Computed values

B2GP-PLYP-D3(BJ)//ωB97X-D3(BJ) run on gaseous RuCl2(OH), name: dichloro(hydroxo)ruthenium (remark: a ground state's spin is unsure) finished: relative electronic energy of the doublet state (quartet = 0) = 0.16 eV
transition-state theory on optB88-vdW//r2SCAN+rVV10 run on a-SiO2 with a surface OH coverage of 4.1 per nm², ethanethiol adsorbed, supercell area of 1.45 nm² (remark: not checked against measurements; one patch of a glass that a learned potential made; the slab has a lower form) finished: Arrhenius E_des for intact molecular desorption at 250 °C = 0.85 eV, log10 of the molecular desorption rate constant in s⁻¹ at 150 °C = 5.9, log10 of the molecular desorption rate constant in s⁻¹ at 250 °C = 7.9, log10 of the molecular desorption rate constant in s⁻¹ at 350 °C = 9.2, log10 of the molecular desorption rate constant in s⁻¹ at 450 °C = 10.1
DFT-r2SCAN run on non-crystalline InGaZnO4 formed by cooling at 270 kelvin per picosecond, Zn atom (bonded to 4 O; 3.93 Å from the defect) at interstitial H (charge -1; as a hydroxyl; nearest metals Zn at 2.6 Å, In at 2.6 Å, In at 2.7 Å, Ga at 3.0 Å and In at 3.4 Å) (remark: such values missed their lab check; a learned potential made the glass; metals trap two of the electrons, and in HSE06 such forms are almost never as stable as charge +1) finished: ⁶⁷Zn quadrupolar coupling constant C_Q = 43.0 MHz, η_Q = 0.48
BEEF-vdW on rev-vdW-DF2 geometries run on bare Cu2O(111), ordered monolayer of the phosphonic acid C2H7O3P (R-PO(OH)2 → RPO3H* + H*, R = ethyl, H* on a surface anion), 3.23 molecules per nm², 1 per cell (remark: not checked against measurements; a non-stoichiometric surface may be more stable; includes a rearrangement of the surface) finished: energy of reaction per attached molecule starting from the unfunctionalised substrate and the gas (negative if downhill) = -2.03 eV
HSE06 ΔSCF on r2SCAN+rVV10 geometries run on clean m-HfO2(-111), C atom (bonded to 3 H and Si; one of 3 alike) of intact adsorbed SiMe3Cl, adsorbate coverage of 0.76 per nm² (remark: its lab check passed, but had no case like this; at best metastable, as a reacted form is lower) finished: C 1s core-level binding energy (CLBE, from the surface's pre-adsorption vacuum level, aligned to one measured peak) = 290.27 eV
CCSD(T)//ωB97X-D3(BJ) run on gas-phase dissociative ionization e⁻ + AlCl(OtBu) → AlCl + OtBu⁺ (rearranged) + 2 e⁻ (remark: not checked against measurements) finished: thermochemical onset at 0 K = 8.89 eV
transition-state theory on rev-vdW-DF2//r2SCAN+rVV10 run on clean (0001) facet of Ru, p-toluidine adsorbed, supercell area of 1.01 nm² (remark: this method missed its lab check on desorption) finished: Arrhenius E_des for intact molecular desorption at 250 °C = 3.13 eV, log10 of the molecular desorption rate constant in s⁻¹ at 150 °C = -17.4, log10 of the molecular desorption rate constant in s⁻¹ at 250 °C = -10.2, log10 of the molecular desorption rate constant in s⁻¹ at 350 °C = -5.4, log10 of the molecular desorption rate constant in s⁻¹ at 450 °C = -1.9
r2SCAN+rVV10 run on CH4 on a free-standing WS2 monolayer, non-dissociative adsorption, θ = 0.72 nm⁻² (remark: not checked against measurements) finished: adsorption energy (negative if bound) = -0.12 eV
r2SCAN+rVV10 run on one Ru atom on free-standing monolayer 1T-HfSe2 with one Se vacancy in the upper face (remark: this method missed its lab check; may not be converged) finished: binding strength at the deepest site, measured from the isolated atom (positive if bound) = 5.42 eV, E_TS (through-sheet penetration, free atom = 0) = -4.24 eV, energy relative to bulk Ru at its deepest site = 1.25 eV, energy of the penetration transition state referenced to bulk Ru = 2.43 eV, energy of the lowest-energy site referenced to the adatom on the pristine sheet = -1.09 eV, transition-state energy for passing through the sheet, relative to an adatom on the pristine sheet = 0.09 eV
ωB97M-V//r2SCAN+rVV10 run on non-crystalline Si3N4 with 4.3 surface NH2 and 4.3 surface NH per square nanometer, reaction N-H* + Ru(tmm)(CO)3 → N-Ru(CO)3(tmm·H)* (Ru(tmm)(CO)3 = tricarbonyl(trimethylenemethane)ruthenium) at a full inhibitor layer of butanoic acid (bound by nPrCOOH + NH2* → C4H7O2* + NH3; 4.3 per nm²), supercell area of 1.16 nm² (remark: not checked against measurements; from a constrained structure, not a true saddle; its edge-sharing tetrahedra may be unusually reactive; one patch of a glass that a learned potential made; the slab has a lower form; the true top may be higher) finished: transition-state energy relative to the separated reactants = 1.88 eV, E_a from the adsorbed state = 2.50 eV, transition-state energy difference between the inhibited and uninhibited surfaces (inhibited − uninhibited, each at its best site) = 1.33 eV
rev-vdW-DF2//r2SCAN+rVV10 run on clean (111) facet of Cu, tetrakis(dimethylamido)zirconium adsorbed on a full inhibitor layer of acetylacetone (enol) (bound by Hacac → C5H7O2* + ½ H2; 2.7 per nm²), less one molecule per cell,, supercell area of 1.48 nm² (remark: not checked against measurements; the inhibitors move aside, over an unknown barrier) finished: energy change on adsorption of the intact molecule (negative if bound) = -0.57 eV
PBEsol + non-self-consistent spin-orbit coupling on rescaled r2SCAN geometries run on WSi2 (space group I4/mmm, No. 139), freestanding nanowire (growth direction [110], diameter 1.26 nm), periodic W14Si28 cell of 42 atoms, current parallel to the wire, at 300 K (remark: not checked against measurements; functionals differ widely on its moments; its moments gain little, and may vanish with more k-points; the k-mesh may miscount a channel) finished: ballistic conductance = 2.79 G₀, specific ballistic conductance G_b/A = 0.174 ×10¹⁵ S/m², ballistic conductance per unit area relative to bulk = 1.32, σ/σ_bulk in the constant relaxation time approximation with τ = τ_bulk = 0.236
LAK run on Ba5Al5Pb (space group P-6m2, No. 187), r2SCAN-relaxed structure finished: ρλ along the a axis at constant λ = 45.3 ×10⁻¹⁶ Ω m², ρλ along the c axis at constant λ = 56.0 ×10⁻¹⁶ Ω m², resistivity times electron mean free path (same λ for all states, from the directional mean of the conductivity) = 48.4 ×10⁻¹⁶ Ω m²
DFT-r2SCAN run on W impurity at the Σ5 (210)[001] symmetric tilt grain boundary in face-centered cubic Rh, replacing Rh at the most open boundary site, coverage of one solute atom per 0.81 nm² (remark: this method missed its lab check) finished: ΔE_seg (bulk Rh substitutional reference, negative = exothermic segregation) = 0.52 eV
r2SCAN+rVV10 run on AlN(10-10), with one OH on each top Al and one H on each top N, after replacing 6.5 OH per nm² by Cl, 0.93 nm² cell (remark: from a provisional projection; the starting surface has a lower form) finished: average Al-N back-bond ICOHP before surface modification (bonds that stay intact, surface Al that receives 1 added Cl) = -5.43 eV, mean ICOHP of remaining aluminum–nitrogen back bonds after the modification at surface Al attached to 1 added Cl = -5.33 eV
r2SCAN+rVV10 run on hydroxylated α-Al2O3 (0001) facet with bridge-bonded OH at a surface concentration of 15.3/nm², surface O atom (bonded to H and 2 Al, and to B of the adsorbate; donating 2 H bonds to O; 0.1 Å above the adsorbate-free surface's top heavy atom) beside intact adsorbed BH3, adsorbate coverage of 0.73 per nm² finished: O-H bond distance = 0.99 Å, min. O-Al bond distance = 1.90 Å, longest O–Al bond = 2.11 Å, r(O_surf–B_ads) = 1.58 Å, shortest donated H···O hydrogen-bond length = 1.98 Å
HISS run on diamond cubic Si, rhenium at an interstitial site, total magnetic moment 1 μB for q = 0 and 2 μB for q = -1 (remark: the spin is unsure; such barriers missed their lab check, and real ones can be far lower) finished: classical electron capture barrier at charge 0 from the configuration coordinate diagram = 0.01 eV, Marcus barrier for electron capture in charge state 0 = 0.01 eV
DFT-r2SCAN run on baddeleyite (ZrO2), carbon at an interstitial site, charge +2, atom: C with 2 O at 1.31 to 1.33 Å and 2 Zr at 2.37 to 2.64 Å, part of the defect finished: ground-state Bader charge of C = 1.17 e
r2SCAN+rVV10 run on free-standing (100) film of 5 cation layers cut from body-centred tetragonal (P42/mnm) GaN, indices in the a, b, c = 5.5, 5.5, 3.2 Å setting, adsorbate-free (remark: not checked against measurements) finished: mean nearest-neighbor cation–anion distance in cation layer 1 from the surface (two-face average) = 1.895 Å, mean nearest-neighbor cation–anion distance in cation layer 2 from the surface (two-face average) = 1.941 Å, mean nearest-neighbor cation–anion distance in cation layer 3 from the surface (two-face average) = 1.944 Å
optB88-vdW//r2SCAN+rVV10 run on bare TiN(100), reaction BuCHCH2 → C6H11* + H* (by C-H scission, on the surface's metal atoms; BuCHCH2 = 1-hexene), 1.16 nm² cell (remark: r2SCAN+rVV10 missed its lab check on barriers; crowded by its periodic images) finished: E_a from the adsorbed state = 1.38 eV
r2SCAN+rVV10 run on 180° domain wall parallel to (11-20) in InN (wurtzite, P6_3mc), armchair boundary between domains of opposite polarity (remark: not checked against measurements; one structure has almost no gap) finished: domain wall energy per unit area = 262.3 mJ/m², ΔE‡ for a one-step displacement of the whole domain wall, per wall area = 204.9 mJ/m²
HSE06 on r2SCAN geometries run on amorphous In-Ga oxide (In:Ga = 1:5), O atom (bonded to 3 Ga; 2.88 Å from the defect) at an O vacancy holding one H (charge +1; as H on metal; the missing O was bonded to 1 In and 2 Ga; nearest metals Ga at 1.8 Å, In at 2.2 Å, Ga at 2.3 Å, Ga at 3.4 Å and Ga at 3.7 Å) (remark: such values missed their lab check; a learned potential made the glass) finished: ¹⁷O quadrupole coupling C_Q (eQV_zz/h) = 5.11 MHz
DFT-r2SCAN run on CoSi (space group P213), O trapped at a vacancy of Co, O next to 2 Si and 1 Co, including the vacancy's formation, O taken from O2 gas, removed Co referred to the pure element (remark: not checked against measurements) finished: solution energy without ZPE correction = 0.77 eV, E_sol (with ZPE) = 0.82 eV
HSE06 (relaxed in HSE06) + transition-state theory with r2SCAN prefactors run on H at an interstitial site in amorphous In-Ga-Zn oxide (In:Ga:Zn = 4:2:3 at. ratio), simulation cell of 168 atoms, sample ID 6 (remark: a learned potential made the glass; the activation energy is too high, to judge by measurements) finished: log₁₀ D_q (cm² s⁻¹), q = +1, at 100 °C = -17.1, log₁₀ D_q (cm² s⁻¹), q = +1, at 200 °C = -13.7, log₁₀ D_q (cm² s⁻¹), q = +1, at 300 °C = -11.5, log₁₀ D_q (cm² s⁻¹), q = +1, at 400 °C = -10.0